DFT results

monoclinic CoV3P4 [Pm] by HISS → near-Fermi-level density of states (DOS, window half-width ≈ 0.2 eV) 0.336 states/eV per atom
orthorhombic SnCl3Br [Pmn2_1], at a pressure of 2 GPa by HSE06+D3 → first-shell Cl bond distance (max.) 2.288 angstrom, volume change -20.69 %
InSbF6 [C2/m], -3% uniaxial strain along [100] by HSE06 → calculated band-gap energy 4.15 eV
monoclinic SbAs3Se6 [P2_1/m], +0.8% uniaxial deformation along [100] by rev-vdW-DF2 → conduction-band effective mass 0.19 m_0
orthorhombic RbNa5As2 [Immm], (010) biaxial strain, ε = -1% by r²SCAN → energy relative to the unstrained structure 0.886 meV/atom, average in-plane normal stress (+ tensile, − compressive) -0.405 GPa
cubic Tl2RhF6 [Fm-3m], -1% uniaxial deformation along [110] by HSE06 → magnetic moment per atom 0.11 Bohr magnetons per atom
monoclinic Hf2PtSe3Te3 [Cm], -0.8% uniaxial deformation along [100] by HSE06+D3 → calculated band-gap energy 0.70 eV
orthorhombic SnH3Br [Cmc2_1] by r2SCAN+D3(BJ) → conduction-band effective mass 0.45 m_0